Calculated properties

Task: estimate the MEAM (force field) result for rock-salt NbC (-4.5% (111) biaxial strain) (remark: without LO-TO splitting).
Answer: highest optical phonon frequency at Γ 548 cm⁻¹
Experiment gives unstrained NbC (Fm-3m) a zone-centre TO phonon of 17 THz (zone-centre optical mode, TO and LO not distinguished).